wurtzite GaN (P63mc), Pd on Ga's site, charge 0, spin 3/2, about C3v symmetry, nucleus: Ga with 4 N at 1.93 to 1.95 Å, 3.21 Å from the atom with the most spin, mean of 6 alike
functional: HSE06
remark: the isotropic part lacks core polarization
smallest-magnitude principal value of the ⁶⁹Ga hyperfine tensor: -7.55 MHz
middle principal value of A(⁶⁹Ga) by magnitude: -8.52 MHz
gallium-69 hyperfine parameter along the principal axis of strongest coupling: -10.0 MHz

zinc-blende GaP (F-43m), O on P's site next to a vacancy of Ga, charge 0, spin 1, about C3v symmetry, nucleus: Ga with 4 P at 2.36 to 2.37 Å, 4.65 Å from the atom with the most spin, mean of 3 alike
functional: HSE06
remark: the isotropic part lacks core polarization
smallest-magnitude principal value of the ⁶⁹Ga hyperfine tensor: -4.68 MHz
middle principal value of A(⁶⁹Ga) by magnitude: -4.85 MHz
gallium-69 hyperfine parameter along the principal axis of strongest coupling: -5.15 MHz

beta-Ga₂O₃ (C2/m, no. 12), pair made of Be on the Ga site and Cl on the O site (BeGa–ClO), charge +1, spin 1/2, on the Ga site with 4 O at a mean 1.84 Å and the O site with 3 Ga at a mean 1.91 Å, about C1 symmetry, nucleus: Ga with 6 O at 1.91 to 2.10 Å, 2.1 Å from the atom with the most spin
functional: HSE06
remark: the isotropic part lacks core polarization
smallest-magnitude principal value of the ⁶⁹Ga hyperfine tensor: -32.4 MHz
middle principal value of A(⁶⁹Ga) by magnitude: -32.9 MHz
gallium-69 hyperfine parameter along the principal axis of strongest coupling: -33.9 MHz

GaAs, Hf on the Ga site (HfGa), charge 0, spin 1/2, about D2 symmetry, nucleus: Ga with 4 As at 2.44 to 2.46 Å, 4.06 Å from the atom with the most spin, mean of 4 alike
functional: HSE06
remark: the isotropic part lacks core polarization
smallest-magnitude principal value of the ⁶⁹Ga hyperfine tensor: 14.9 MHz
middle principal value of A(⁶⁹Ga) by magnitude: 15.3 MHz
gallium-69 hyperfine parameter along the principal axis of strongest coupling: 16.0 MHz